DFT (PBEsol) run on wurtzite AlN with 33.3% In on the cation sublattice, (0001)-oriented film at -1% biaxial strain, single Al32In16N48 special quasirandom structure (remark: not checked against measurements) finished: longitudinal bulk acoustic wave velocity along the c axis, open circuit = 8.41 km s⁻¹
scalar-relativistic PBE0 run on neutral H atom interacting with a neutral As atom in vacuum, lowest state found, head-on (180° c.m. scattering), c.m. energies (remark: not checked against measurements) finished: r_min(E = 1 eV) = 1.074 Å, r_min(E = 3 eV) = 1.007 Å, r_min(E = 10 eV) = 0.865 Å, r_min(E = 30 eV) = 0.681 Å, r_min(E = 100 eV) = 0.4544 Å, r_min(E = 300 eV) = 0.2919 Å